Calculated properties

crystal  symmetry  system  theory  remark  result  experiment
tetragonal ZrNbO4  P-4m2, No. 115  ε_biax = +0.75% in the (001) plane  PBEsol  doubtful: the average over energy may be far from the value at the Fermi level itself, and can even change the other way  D(E) averaged from about 0.2 eV below to about 0.2 eV above EF 0.637 states/eV per atom  -
triclinic MnCu2Hf2F14  P1, No. 1  -  PBE+U  -  a-axis length 5.458 Å; unit cell dimension b 5.532 Å; unit-cell parameter c 9.171 Å  -
trigonal In3P2Sb  P3m1, No. 156  (0001)-plane biaxial strain: +2%, cell clamped out of plane  HSE06  -  calculated bandgap energy 0.00 eV  -
WMoO6  P21  +1% biaxial strain in the (001) plane  PBEsol  doubtful  hole effective mass (harmonic mean over directions) 1.861 m₀  -
K2AuSbCl6  Fm-3m  -  PET-OMat-S (machine-learned potential)  -  cell volume per atom 30.5 Å^3/atom  -
TiPt2S2Se4  -  sheet, +2% uniaxial strain along a shortest lattice vector  r2SCAN  -  in-plane transverse strain -0.488 %  -
rhombohedral InGaAl2O6  R3, No. 146  under uniaxial strain of -2.4% in the [0001] direction  PBEsol  -  ΔE vs. the undeformed cell 5.137 meV per atom; uniaxial stress σ (positive in tension) -6.718 GPa  -
hexagonal InScSe3  P63/mmc, No. 194  -  PW91  -  cell volume per atom 27.4 Å^3/atom  -
hexagonal magnesium sulphide  P63mc, No. 186  ε_biax = +2.4% in the (0001) plane  LDA  -  a-axis length 4.068 Å; unit-cell parameter c 12.54 Å; crystallographic density Dx 2.084 g/cc; avg. NN distance rNN 2.435 Å; shortest Mg–X distance (X in the first shell) 2.428 Å; distance from magnesium to the furthest atom in its first coordination sphere 2.455 Å  unstrained MgS (cubic, Fm-3m): density 2.68 g/cm³ (theoretical density)
BaGa2As2  P21/c  -4.5% biaxial strain in the (010) plane, other dimensions held  PBEsol  doubtful  electron band mass 0.34 m₀  -
trigonal ordered Cd0.5Zn0.5O  P3m1, No. 156  under uniaxial strain of -2% in the [0001] direction  PET-OMat-S+D3(BJ) (machine-learned potential)  -  cell volume per atom 14.2 Å^3/atom  -
monoclinic Sn2GeSiO8  Pm, No. 6  ε_biax = +1% in the (001) plane  MACE-MPA-0 (machine-learned potential)  -  cell volume per atom 10.8 Å^3/atom  -
HfZrS2Se2  -  freestanding sheet, in-plane εxx = εyy = +3%  PBE  -  ΔE vs. the undeformed cell 17.90 meV per atom; mean normal membrane stress (tension positive) 2.290 N/m  -
monoclinic ordered Zr0.25Hf0.75O2  C2/m, No. 12  -  PBE  -  cell volume per atom 14.4 Å^3/atom  -
MoVS4  -  freestanding sheet, +1.6% in-plane uniaxial strain perpendicular to the shortest lattice vector  SevenNet-l3i5 (machine-learned potential)  -  ΔE vs. the undeformed cell 2.059 meV per atom; uniaxial stress as force per unit width (positive for tension) 1.420 N/m  -
trigonal ordered Cd0.25Zn0.75O  P3m1, No. 156  -  SevenNet-0 (machine-learned potential)  -  enthalpy of formation -1.33 eV/atom  -
rhombohedral TiSi3O8  R-3m, No. 166  ε_biax = -2.25% in the (11-20) plane  LDA  -  hole effective mass (harmonic mean over directions) 1.454 m₀  -
tetragonal Nb2SiN  P4/mmm, No. 123  -  r2SCAN  -  D(E) averaged from about 0.2 eV below to about 0.2 eV above EF 0.575 states/eV per atom; mean magnitude of the group velocity on the Fermi surface 5.835 10⁵ m/s  -
cubic PdCo3  Pm-3m, No. 221  -  PET-OMat-S (machine-learned potential)  -  enthalpy of formation 0.06 eV/atom  -
hexagonal Hf2Mn3CuBi3  P63/mcm, No. 193  -  PBE  -  a-axis length 8.394 Å; unit-cell parameter c 5.894 Å  -
HfSn3S8  -  freestanding sheet  HSE06@PBE  -  electron affinity 5.53 eV  -
tetragonal Pb2NbTiO6  P4/mmm, No. 123  ε_biax = +1.2% in the (110) plane  PBEsol  -  cell volume per atom 12.8 Å^3/atom  -
orthorhombic Cd3HgSe2Te2  Pmm2, No. 25  ε_biax = -1% in the (001) plane  PBE+D3  -  cell volume per atom 32.2 Å^3/atom  -
Ga4P3As  Cm  -3% uniaxial strain along [010]  PBEsol  -  hole effective mass (harmonic mean over directions) 0.166 m₀  -
orthorhombic tridymite (silicon dioxide)  C2221, No. 20  -  GW (G₀W₀@PBE)  -  calculated bandgap energy 8.64 eV  SiO2 (amorphous): band gap 8.9 eV (approximate)
NiClI  R3m  -  LDA  -  cell volume per atom 21.9 Å^3/atom  -
monoclinic MnSiCO  Cm, No. 8  (001)-plane biaxial strain: +1.5%, cell clamped out of plane  PBE  -  avg. NN distance rNN 1.870 Å; shortest O–X distance (X in the first shell) 1.770 Å; distance from oxygen to the furthest atom in its first coordination sphere 1.770 Å  -
HfFeSb3  Pbcm  -  PBE  -  maximum local spin moment 1.270 Bohr magnetons  -
Zn2SSe  P-4m2  -  PBE  -  structural energy difference relative to the P3m1 form -3.64 meV per atom  -
HfSnO4  Cmmm  -  HSE06  -  calculated bandgap energy 4.05 eV  -
NiSi2  Fm-3m  -1.5% uniaxial strain along [110]  PBEsol  -  D(E) averaged from about 0.2 eV below to about 0.2 eV above EF 0.298 states/eV per atom; mean magnitude of the group velocity on the Fermi surface 6.475 10⁵ m/s; ΔE vs. the undeformed cell 1.408 meV per atom; uniaxial stress σ (positive in tension) -2.341 GPa  -
Ga3AlP2Sb2  I212121  -  HSE06@PBE  -  calculated bandgap energy 0.83 eV  -